Calculated properties

Formula, Symmetry, Theory, Alloy formation enthalpy from the C2/m parent compounds PoCl and TeCl [meV atom⁻¹]
PoTeCl2, "C2/m, no. 12", r²SCAN+D3(BJ)-ATM, -4.655